amorphous InGaZnO4 of low density (5.53 g/cm³), Ga atom (bonded to 4 O at 1.85 to 1.87 Å), defect-free, quenched sample 4 by LAK on r²SCAN geometries (remark: such values missed their lab check; a learned potential made the glass; the sign means little, as η is near 1) → ⁷¹Ga QCC (C_Q) 7.5 MHz